Computed values

DFT-PBE predicts that ordered Hf0.5Ti0.5Ge (#51) has a mean density of states in a window of roughly ±0.4 eV centred on E_F of 0.552 states/eV per atom.
DFT-PBE predicts that a silver dopant on a gold site (site 2 of 3) in ZnAu5Pt6 (#187) (with 6.67% silver) has a mean density of states in a window of roughly ±0.4 eV centred on E_F of 0.515 states/eV per atom.
DFT-r2SCAN predicts that Pd substituting for Au in AuCo2Sn (P-6m2) (25% Pd) has a mean density of states in a window of roughly ±0.4 eV centred on E_F of 0.687 states/eV per atom, a spin polarisation of the electronic states near the Fermi level of -46.70 %, a net spin magnetisation per cell of 11.91 μ_B and a highest spin moment of any atom of 1.596 μ_B.
DFT-PBE predicts that fluorite-type Al2Cu (Fm-3m) has a mean density of states in a window of roughly ±0.4 eV centred on E_F of 0.272 states/eV per atom.
DFT (LDA) gives a manganese dopant on a nickel site in CaF2-type NiSi2 (1 of 8 replaced) a mean density of states in a window of roughly ±0.4 eV centred on E_F of 0.234 states/eV per atom.
DFT-PBEsol gives an oxygen dopant on a carbon site (next to 5 Hf and 1 Nb) in NbHf4C5 (#139) (with 20% oxygen) a mean density of states in a window of roughly ±0.4 eV centred on E_F of 0.249 states/eV per atom.
DFT-PBE predicts that ScLaH4 (#166) has a mean density of states in a window of roughly ±0.4 eV centred on E_F of 0.310 states/eV per atom.
DFT-r2SCAN predicts that AlNi (#166) (+1.6% biaxial strain in the (0001) plane ({111} of the parent cubic lattice)) has a mean density of states in a window of roughly ±0.4 eV centred on E_F of 0.453 states/eV per atom.
WC predicts that MgAuGa (P-62m) has a mean density of states in a window of roughly ±0.4 eV centred on E_F of 0.292 states/eV per atom.
DFT-PBEsol gives a phosphorus dopant on a carbon site (site 6 of 6) in MoSiC2 (#156) (with 16.7% phosphorus) a mean density of states in a window of roughly ±0.4 eV centred on E_F of 0.512 states/eV per atom.
PW91 predicts that Fe substituting for Al in Ti3W3Al2C4 (P-3m1) (16.7% Fe) has a mean density of states in a window of roughly ±0.4 eV centred on E_F of 0.410 states/eV per atom, a spin polarisation of the electronic states near the Fermi level of -6.21 %, a net spin magnetisation per cell of 3.116 μ_B and a highest spin moment of any atom of 2.674 μ_B.
DFT (LDA) predicts that a neutral vacant aluminum site (next to 8 Al and 4 Co) in Al5Co (#10) (36-atom host supercell) has a mean density of states in a window of roughly ±0.4 eV centred on E_F of 0.440 states/eV per atom.
PBE+D3(BJ) predicts that Sc substituting for Ti in Hf2TiSe6 (P-3m1) (1 in 4) has a mean density of states in a window of roughly ±0.4 eV centred on E_F of 0.164 states/eV per atom.
revPBE+D3(BJ) gives La3AlC (Pm-3m) a mean density of states in a window of roughly ±0.4 eV centred on E_F of 0.706 states/eV per atom.
PBE+D3(BJ) gives PtSSe (#12) a mean density of states in a window of roughly ±0.4 eV centred on E_F of 0.191 states/eV per atom.
DFT-PBE predicts that InPdAu2 (#123) has a mean density of states in a window of roughly ±0.4 eV centred on E_F of 0.387 states/eV per atom.
DFT-PBE predicts that a cadmium dopant on an aluminum site (site 1 of 5) in Al10WNb (#149) (with 10% cadmium) has a mean density of states in a window of roughly ±0.4 eV centred on E_F of 0.459 states/eV per atom.
TPSS gives S substituting for N in Hf3ZrC2N2 (I4/mmm) (1 in 8) a mean density of states in a window of roughly ±0.4 eV centred on E_F of 0.224 states/eV per atom.
DFT-r2SCAN gives As substituting for N (next to 6 Hf) in Hf2Ti2AlN3 (P63/mmc) (16.7% As) a mean density of states in a window of roughly ±0.4 eV centred on E_F of 0.343 states/eV per atom.
GFN1-xTB (tight binding) predicts that N substituting for S (site 4 of 4) in TaW2MoS8 (P-6m2) (1 in 24) has a mean density of states in a window of roughly ±0.4 eV centred on E_F of 0.230 states/eV per atom.
DFT-PBEsol predicts that YAg2Au2In (Imm2) has a mean density of states in a window of roughly ±0.4 eV centred on E_F of 0.175 states/eV per atom.
vdW-DF-C09 predicts that an iron dopant on a molybdenum site (site 2 of 2) in Mo2NbZrS8 (#156) (1 of 6 replaced) has a mean density of states in a window of roughly ±0.4 eV centred on E_F of 0.392 states/eV per atom, a spin polarisation of the electronic states near the Fermi level of 14.83 %, a net spin magnetisation per cell of 1.604 μ_B and a highest spin moment of any atom of 1.167 μ_B.
DFT-r2SCAN predicts that a gallium dopant on a silicon site (next to 3 Mo, 5 Si and 2 W) in ordered W0.5Mo0.5Si2 (#74) (1 of 24 replaced) (remark: doubtful) has a mean density of states in a window of roughly ±0.4 eV centred on E_F of 0.133 states/eV per atom.
DFT (LDA) gives AlGaNP (#25) (biaxial ε_∥ = -0.5% on (001) ≡ {001}_tet) (remark: doubtful) a mean density of states in a window of roughly ±0.4 eV centred on E_F of 0.052 states/eV per atom.
DFT-PBEsol predicts that RhMn (#221) has a mean density of states in a window of roughly ±0.4 eV centred on E_F of 0.778 states/eV per atom, a spin polarisation of the electronic states near the Fermi level of 68.32 %, a highest spin moment of any atom of 3.384 μ_B, a ħω_p (directional average) of 6.023 eV and a ρ × λ (directional average) of 7.438 10⁻¹⁶ Ω m². Experimentally, RhMn (tetragonal CuAu (L1_0) type, P4/mmm) has an ordered moment of 2.3 μB (for Mn, 77 K, neutron diffraction).
DFT (LDA) gives Zr substituting for Hf in rock-salt HfC (Fm-3m) (1 in 16) a mean density of states in a window of roughly ±0.4 eV centred on E_F of 0.147 states/eV per atom.
DFT-PBE predicts that neutral antisite rhodium on the yttrium sublattice in cubic Laves phase Rh2Y (24-atom host supercell) has a mean density of states in a window of roughly ±0.4 eV centred on E_F of 0.884 states/eV per atom.
WC gives Al2Cu3Co (#166) a mean density of states in a window of roughly ±0.4 eV centred on E_F of 0.751 states/eV per atom, a spin polarisation of the electronic states near the Fermi level of -28.54 % and a highest spin moment of any atom of 0.787 μ_B.
WC predicts that a tungsten dopant on a titanium site in MoTiTa2C2 (#156) (1 of 4 replaced) has a mean density of states in a window of roughly ±0.4 eV centred on E_F of 0.412 states/eV per atom.
PBE+D3(BJ) predicts that a neutral bromine self-interstitial in IrRuBr6 (#162) (24-atom host supercell) has a mean density of states in a window of roughly ±0.4 eV centred on E_F of 0.313 states/eV per atom.
DFT-PBEsol gives a palladium dopant on a nickel site in NiPtCo (#156) (with 25% palladium) a mean density of states in a window of roughly ±0.4 eV centred on E_F of 1.144 states/eV per atom, a spin polarisation of the electronic states near the Fermi level of -62.97 %, a net spin magnetisation per cell of 10.69 μ_B and a highest spin moment of any atom of 1.851 μ_B.
DFT (LDA) predicts that a chlorine dopant on an oxygen site in CdI2-type CoO2 (1 of 18 replaced) has a mean density of states in a window of roughly ±0.4 eV centred on E_F of 0.871 states/eV per atom, a spin polarisation of the electronic states near the Fermi level of -34.83 %, a net spin magnetisation per cell of 5.871 μ_B and a highest spin moment of any atom of 0.595 μ_B.